Simulation summary

Within r²SCAN+SOC, In substituting for Ga in Y2ScGa2 in P4/mbm (1 in 12) is found to have a DOS near EF (about ±0.4 eV) of 0.878 states/eV per atom. Within r2SCAN, Co3Mn(11-20) in P-6m2 (4.9 Å film) is found to have a DOS near EF (about ±0.2 eV) of 0.663 states/eV per atom, a spin polarisation in the vicinity of the Fermi level of -50.96 % and a largest on-site spin moment of 4.116 μB. Tellurium replacing selenium (site 1 of 2) in a sheet of antimony selenide (1 in 18) was studied in LDA (remark: doubtful: the result may have an error that comes from the set-up or the analysis), where its VBM depth below vacuum equals 5.05 eV. ZnNiPtTi(100) in I-4m2 (3.8 Å film) was studied in r2SCAN, where its surface energy per unit area equals 2.05 J m-2. Within PET-MAD-S 1.6 (machine-learned potential), RbCs3F8 in Immm is found to have a ΘD (elastic) of 188.1 K. Within HISS, vanadium nitride(110) in I41md (5.6 Å film) is found to have a VBM depth below vacuum of 3.82 eV. Within HSE06, a neutral tellurium-on-selenium antisite defect (site 2 of 5) in a sheet of GaIn5TeSe5 (36-atom cell) is found to have a VBM depth below vacuum of 6.17 eV. Within HSE06, Pb2SnS3 in Pmmn is found to have a V/N of 26.9 Å³/atom.